r2SCAN meta-GGA run on Pd5Ge (C2/m), (110) surface, 4.4 Å film finished: E_vac − EF = 5.05 eV